Computed values

We ran HSE06 on a (10-10)-oriented BaAu2Sn surface (space group R-3m) (8.2 Å thick film) (remark: doubtful: it includes the strain energy of another functional's geometry) and found that its surface energy is 0.6 J/m².

We ran PBEsol on a (110)-oriented YSc2InN4 surface (space group Imma) (11.5 Å thick film) and found that its surface energy is 1.1 J/m².